According to r2SCAN+rVV10, an unsupported 5-cation-layer ZrO2 (111) slab cleaved from the monoclinic P21/c phase (with 3 HCl taken up on each face per 49 Å² cell) (remark: not checked against measurements) has a surface stress along the cell's 7.33 Å edge (positive if tensile) of -0.96 N/m, a surface stress perpendicular to the cell's 7.33 Å edge (positive if tensile) of -2.03 N/m and a magnitude of the shear surface stress along the cell's 7.33 Å edge of 1.10 N/m.